DFT results

At the r2SCAN+rVV10 level, the reaction In(OH)3* → In vacancy + In(OH)3(g) at a top In atom (originally bonded to 3 O and 3 F) on fluorinated (111) surface of cubic bixbyite In2O3, 3.4 F atoms/nm² (periodic surface cell, 1.78 nm² in area) (remark: not checked against measurements) shows a desorption energy of the etch product of 6.93 eV.
According to r2SCAN+rVV10, the reaction CuCl(TMEDA)* + H* (on O) → Cu vacancy holding 1 H + CuCl(TMEDA)(g) (TMEDA = tetramethylethylenediamine) at a top Cu atom (originally bonded to 1 O) on bare Cu2O(111) surface (periodic surface cell, 1.24 nm² in area) (remark: not checked against measurements; another spin state is close in energy; its electronic state is in doubt) has a desorption energy of the etch product of 3.26 eV.
According to r2SCAN+rVV10, the reaction Hf(NH2)* + 3 F* → Hf vacancy + HfF3(NH2)(g) at a top Hf atom (originally bonded to 6 F) on (100) surface of HfF4 (periodic surface cell, 1.52 nm² in area) (remark: not checked against measurements) has a desorption energy of the etch product of 4.07 eV.
According to HSE06-D3(BJ)//r2SCAN+rVV10, the reaction HfH3* + F* → Hf vacancy + HfH3F(g) at a top Hf atom (originally bonded to 6 F) on amorphous HfOF2 (a-HfOF2) (periodic surface cell, 1.39 nm² in area) (remark: not checked against measurements; one site of one small amorphous model) has a desorption energy of the etch product of 3.86 eV.
According to rev-vdW-DF2//r2SCAN+rVV10, the reaction Y(TMEDA)* + 3 F* → Y vacancy + YF3(TMEDA)(g) (TMEDA = tetramethylethylenediamine) at a top Y atom (originally bonded to 3 O and 3 F) on fluorinated bixbyite Y2O3(111), with 3.1 F per nm² (1.94 nm² cell) (remark: not checked against measurements) has a desorption energy of the etch product of 6.59 eV.
According to ωB97M-V//r2SCAN+rVV10, the reaction Sr(dmae)* + F* → Sr vacancy + SrF(dmae)(g) (dmae = 2-dimethylaminoethoxide) at a top Sr atom (originally bonded to 7 F) on (111) surface of SrF2 (periodic surface cell, 1.29 nm² in area) (remark: not checked against measurements) has a desorption energy of the etch product of 6.82 eV.
At the rev-vdW-DF2//r2SCAN+rVV10 level, the reaction Mn(PEt3)* + 2 Cl* → Mn vacancy + MnCl2(PEt3)(g) at a top Mn atom (originally bonded to 5 Cl) on (10-14) surface of MnCl2 (periodic surface cell, 1.58 nm² in area) (remark: not checked against measurements) shows a desorption energy of the etch product of 2.49 eV.
At the r2SCAN+rVV10 level, the reaction Co(acac)* + F* → Co vacancy + CoF(acac)(g) at a top Co atom (originally bonded to 5 F) on CoF2(110) (1.25 nm² cell) (remark: not checked against measurements) shows a desorption energy of the etch product of 4.27 eV.
At the RPBE//r2SCAN+rVV10 level, the reaction Zr(OCH3)* + 3 F* → Zr vacancy + ZrF3(OCH3)(g) at a top Zr atom (originally bonded to 6 F) on amorphous ZrF4 (a-ZrF4) (periodic surface cell, 1.39 nm² in area) (remark: not checked against measurements; one site of one small amorphous model) shows a desorption energy of the etch product of 1.60 eV.
At the RPBE//r2SCAN+rVV10 level, the reaction Al(OH)* + 2 F* → Al vacancy + AlF2(OH)(g) at a top Al atom (originally bonded to 5 F) on α-AlF3(01-12), 5c site (periodic surface cell, 1.92 nm² in area) (remark: not checked against measurements) shows a desorption energy of the etch product of 3.52 eV.
At the ωB97M-V//r2SCAN+rVV10 level, the reaction Zr(OCH3)3* + F* → Zr vacancy + ZrF(OCH3)3(g) at a top Zr atom (originally bonded to 6 F) on β-ZrF4(-111) surface (periodic surface cell, 1.80 nm² in area) (remark: not checked against measurements; a state may be metastable) shows a desorption energy of the etch product of 3.29 eV.
According to r2SCAN+rVV10, the reaction LaCl3(py)2* + 3 H* (on O) → La vacancy holding 3 H + LaCl3(py)2(g) (py = pyridine) at a top La atom (originally bonded to 6 O) on unfunctionalized hexagonal La2O3(0001) (periodic surface cell, 1.20 nm² in area) (remark: not checked against measurements; a state may be metastable) has a desorption energy of the etch product of 3.66 eV.
At the ωB97M-V//r2SCAN+rVV10 level, the reaction Ca(HCOO)* + F* → Ca vacancy + CaF(HCOO)(g) at a top Ca atom (originally bonded to 7 F) on (111) surface of CaF2 (periodic surface cell, 1.52 nm² in area) (remark: not checked against measurements) shows a desorption energy of the etch product of 6.07 eV.
According to ωB97M-V//r2SCAN+rVV10, the reaction Hf(OH)4* → Hf vacancy + Hf(OH)4(g) at a top Hf atom (originally bonded to 4 O and 3 Cl) on chlorine-terminated m-HfO2(-111) with a Cl surface density of 9.2 nm⁻² (periodic surface cell, 1.31 nm² in area) (remark: not checked against measurements; a state may be metastable; includes the strain of a crowded layer; may include a rearrangement of the surface) has a desorption energy of the etch product of 4.49 eV.
At the rev-vdW-DF2//r2SCAN+rVV10 level, the reaction Ti(tfac)4* + 4 H* (on O) → Ti vacancy holding 4 H + Ti(tfac)4(g) (tfac = trifluoroacetylacetonate) at a top Ti atom (originally bonded to 5 O) on bare rutile TiO2(110) (1.15 nm² cell) (remark: not checked against measurements; crowded by its periodic images; sensitive to the slab's thickness) shows a desorption energy of the etch product of 2.28 eV.
According to HSE06-D3(BJ)//r2SCAN+rVV10, the reaction Cr(hfac)* + 2 F* → Cr vacancy + CrF2(hfac)(g) at a top Cr atom (originally bonded to 5 F) on five-coordinate site of CrF3(01-12) (periodic surface cell, 1.27 nm² in area) (remark: not checked against measurements; includes a rearrangement of the surface) has a desorption energy of the etch product of 6.60 eV.
At the r2SCAN+rVV10 level, the reaction Al(THF)2* + 3 F* → Al vacancy + AlF3(THF)2(g) at a top Al atom (originally bonded to 3 F and 3 O) on fluorinated α-phase Al2O3(0001) with 10.2 F per square nanometre (on a reconstructed surface, cell area 1.37 nm²) (remark: not checked against measurements; a state may be metastable; the surface has many rebuilt forms, and lower ones may exist) shows a desorption energy of the etch product of 5.00 eV.
At the ωB97M-V//r2SCAN+rVV10 level, the reaction La(OCH3)3* → La vacancy + La(OCH3)3(g) at a top La atom (originally bonded to 8 Cl) on LaCl3(10-10) (1.96 nm² cell) (remark: not checked against measurements; a state may be metastable) shows a desorption energy of the etch product of 5.59 eV.
At the HSE06-D3(BJ)//r2SCAN+rVV10 level, the reaction Ni(C2H5)* + Cl* → NiCl(C2H5)(g) at the added Ni atom (originally bonded to 4 Cl) on NiCl2(10-14) slab with one more NiCl2 unit (periodic surface cell, 1.44 nm² in area) (remark: not checked against measurements; another spin state is close in energy) shows a desorption energy of the etch product of 1.63 eV.
At the RPBE//r2SCAN+rVV10 level, the reaction Fe(CH3)* + 2 F* → Fe vacancy + FeF2(CH3)(g) at a top Fe atom (originally bonded to 5 F) on five-coordinate site of FeF3(01-12) (periodic surface cell, 1.33 nm² in area) (remark: not checked against measurements; its electronic state is in doubt) shows a desorption energy of the etch product of 2.05 eV.
At the RPBE//r2SCAN+rVV10 level, the reaction Y(OCH3)2* + F* → Y vacancy + YF(OCH3)2(g) at a top Y atom (originally bonded to 8 F) on (010) surface of YF3 (periodic surface cell, 1.66 nm² in area) (remark: not checked against measurements) shows a desorption energy of the etch product of 3.11 eV.
At the HSE06-D3(BJ)//r2SCAN+rVV10 level, the reaction ZrH4* → Zr vacancy + ZrH4(g) at a top Zr atom (originally bonded to 6 F; already out on the surface, 6.4 Å from its lattice site) on fluorinated m-ZrO2(-111) with 18.0 F/nm² (on a reconstructed surface, cell area 1.33 nm²) (remark: not checked against measurements; includes a rearrangement of the surface; the surface has many rebuilt forms, and lower ones may exist; the surface is metastable, as it has a lower form) shows a desorption energy of the etch product of 4.44 eV.
According to rev-vdW-DF2//r2SCAN+rVV10, the reaction Ni(CH3COO)* → Ni(CH3COO)(g) at the added Ni atom (originally bonded to 3 Ni) on Ni(111) (one adatom) (periodic surface cell, 1.30 nm² in area) (remark: not checked against measurements) has a desorption energy of the etch product of 3.48 eV.
At the RPBE//r2SCAN+rVV10 level, the reaction Cu(CNCH3)* + Cl* → Cu vacancy + CuCl(CNCH3)(g) at a top Cu atom (originally bonded to 3 Cl) on (110) surface of CuCl (periodic surface cell, 1.60 nm² in area) (remark: not checked against measurements; the whole slab distorted, so it may not be the real surface) shows a desorption energy of the etch product of 0.16 eV.
At the RPBE//r2SCAN+rVV10 level, the reaction Sn(dmae)2* + 2 F* → Sn vacancy + SnF2(dmae)2(g) (dmae = 2-dimethylaminoethoxide) at a top Sn atom (originally bonded to 5 O and 1 F) on fluorinated rutile SnO2(110), with 9.3 F per nm² (1.29 nm² cell) (remark: not checked against measurements; a ligand is more a radical than an anion; a state may be metastable; its electronic state is in doubt; sensitive to the slab's thickness) shows a desorption energy of the etch product of -0.44 eV.
According to rev-vdW-DF2//r2SCAN+rVV10, the reaction In(OH)* + 2 F* → In vacancy + InF2(OH)(g) at a top In atom (originally bonded to 6 F) on (01-12) surface of InF3 (periodic surface cell, 1.17 nm² in area) (remark: not checked against measurements) has a desorption energy of the etch product of 4.43 eV.
At the r2SCAN+rVV10 level, the reaction Ga(OCH3)* + 2 F* → Ga vacancy + GaF2(OCH3)(g) at a top Ga atom (originally bonded to 6 F) on GaF3 (01-12) facet at its site of sixfold coordination (periodic surface cell, 2.01 nm² in area) (remark: not checked against measurements; a state may be metastable) shows a desorption energy of the etch product of 5.10 eV.
At the ωB97M-V//r2SCAN+rVV10 level, the reaction Zn(OH)2* → Zn vacancy + Zn(OH)2(g) at a top Zn atom (originally bonded to 5 F) on ZnF2(110) (1.65 nm² cell) (remark: not checked against measurements) shows a desorption energy of the etch product of 4.31 eV.
According to RPBE//r2SCAN+rVV10, the reaction CuCl2(TMEDA)* + 2 H* (on O) → Cu vacancy holding 2 H + CuCl2(TMEDA)(g) (TMEDA = tetramethylethylenediamine) at a top Cu atom (originally bonded to 3 O) on bare CuO(111) surface (periodic surface cell, 1.39 nm² in area) (remark: not checked against measurements; a state may be metastable; another spin state is close in energy; its electronic state is in doubt; r2SCAN+rVV10 distorts this crystal's cell) has a desorption energy of the etch product of 0.98 eV.
According to r2SCAN+rVV10, the reaction GaCl3(TMEDA)* + 3 H* (on O) → Ga vacancy holding 3 H + GaCl3(TMEDA)(g) (TMEDA = tetramethylethylenediamine) at a top Ga atom (originally bonded to 3 O) on pristine β-Ga2O3(010) (periodic surface cell, 1.37 nm² in area) (remark: not checked against measurements; a state may be metastable; the surface is metastable, as it has a lower form) has a desorption energy of the etch product of 3.75 eV.
At the RPBE//r2SCAN+rVV10 level, the reaction Pd(NMe2)2* → Pd vacancy + Pd(NMe2)2(g) at a top Pd atom (originally bonded to 4 Cl) on α-PdCl2(110) (1.55 nm² cell) (remark: not checked against measurements) shows a desorption energy of the etch product of 2.93 eV.
According to r2SCAN+rVV10, the reaction Li(CH3COO)* → Li vacancy + Li(CH3COO)(g) at a top Li atom (originally bonded to 5 F) on (100) surface of LiF (periodic surface cell, 1.18 nm² in area) (remark: not checked against measurements) has a desorption energy of the etch product of 3.21 eV.